Formula & Symmetry & Theory & Result \\
\hline
C11H11NOS2 & P-1, No. 2 & r²SCAN+rVV10 shifted to the HSE06 gap & calculated absorption onset energy minus bandgap 0.05 eV; threshold energy for direct absorption of 10 per micrometer 3.20 eV; absorption coefficient at 589 nm from direct transitions 0.00 per μm; ideal solar cell efficiency η (thickness L = 0.5 μm, direct absorption) 3.8 % \\
BiZr5 & Cmmm, No. 65 & r2SCAN & C44 46.3 GPa; C55 79.3 GPa; C66 39.4 GPa \\
Sn2Mg5 & Cmcm, No. 63 & r2SCAN & cell volume per atom 23.8 Å³ per atom \\
Cu5Zn3 & Cmmm & r2SCAN & Re(ε) at 633 nm -15; imaginary part of the relative permittivity at 633 nm 2.2 \\